Computed values

tetragonal LaCuOS (space group P4/nmm, tetragonal), selenium at the sulfur position, 1 in 8 by DFT (PBEsol) → cell parameter a 3.948 Å, lattice parameter c 8.408 Å, average bond length at the dopant site (4 nearest neighbors) 2.503 Å, ΔV/V (per-atom volumes) 0.959 %
tetragonal YC2 (space group I4/mmm), Sc substituting for Y, 1 in 8 by DFT (PBEsol) → substitution energy E$_{sub}$ 0.45 eV
Li2GaPTe (space group P4/mmm), (110) surface, 5.0 Å film by DFT (PBEsol) (remark: doubtful) → electronic density of states near the Fermi level (within about 0.2 eV) 0.540 states/eV per atom
rhombohedral Ru$_4$Co$_3$ (space group R$\bar{3}$m, rhombohedral) by SevenNet-l3i5 (machine-learned potential) → ΔH$_f$ 0.11 eV per atom